Formula & Space group & System & Theory & Remark & Result \\
\hline
bixbyite In$_{2}$O$_{3}$ & Ia$\bar{3}$ & (Mo$_{In}$–Ga$_{In}$) defect complex, +3 charge state, on the indium site with 6 oxygen neighbors between 2.13 and 2.23 Å & r2SCAN & such values missed their lab check & initial-state O 1s binding-energy shift from the perfect crystal (one atom 2.9 Å from the defect's centre, the lower in value of 2 sorts there) 1.03 eV; initial-state O 1s binding-energy shift from the perfect crystal (one atom 2.9 Å from the defect's centre, the higher in value of 2 sorts there) 1.31 eV; initial-state O 1s binding-energy shift from the perfect crystal (one atom 3.5 Å from the defect's centre) 2.09 eV; initial-state O 1s binding-energy shift from the perfect crystal (one atom 3.7 Å from the defect's centre) 1.15 eV; initial-state O 1s binding-energy shift from the perfect crystal (one atom 3.9 Å from the defect's centre) 0.93 eV; initial-state O 1s binding-energy shift from the perfect crystal (one atom 4.1 Å from the defect's centre) 1.25 eV \\
baddeleyite-type HfO$_{2}$ & - & (Zr$_{Hf}$–F$_{O}$) defect complex, +1 charge state, on the oxygen site with 3 hafnium neighbors between 2.04 and 2.14 Å & r2SCAN & such values missed their lab check & initial-state O 1s binding-energy shift from the perfect crystal (one atom 4.8 Å from the defect's centre) 0.42 eV \\
argutite (GeO$_{2}$) & - & (V$_{O}$–Sb$_{Ge}$) defect complex, q = +1 & r2SCAN & such values missed their lab check & initial-state O 1s binding-energy shift from the perfect crystal (one atom 2.9 Å from the defect's centre, the lower in value of 2 sorts there) 0.17 eV; initial-state O 1s binding-energy shift from the perfect crystal (mean over 2 atoms 2.9 Å from the defect's centre, the higher in value of 2 sorts there) 0.48 eV; initial-state O 1s binding-energy shift from the perfect crystal (mean over 2 atoms 3.3 Å from the defect's centre) 0.62 eV; initial-state O 1s binding-energy shift from the perfect crystal (one atom 3.5 Å from the defect's centre) 0.44 eV; initial-state Ge 2p binding-energy shift from the perfect crystal (one atom 3.8 Å from the defect's centre) 0.18 eV; initial-state O 1s binding-energy shift from the perfect crystal (one atom 4.1 Å from the defect's centre) 0.49 eV \\
beta-Ga2O3 & C2/m & In on Ga's site next to Si on Ga's site, charge +1, on the Ga site with 6 O at 1.94 to 2.07 Å and the Ga site with 4 O at 1.84 to 1.87 Å & r2SCAN & such values missed their lab check & initial-state O 1s binding-energy shift from the perfect crystal (one atom 3.2 Å from the defect's centre) 0.23 eV; initial-state O 1s binding-energy shift from the perfect crystal (one atom 3.3 Å from the defect's centre) 0.29 eV; initial-state O 1s binding-energy shift from the perfect crystal (one atom 3.7 Å from the defect's centre) 0.18 eV \\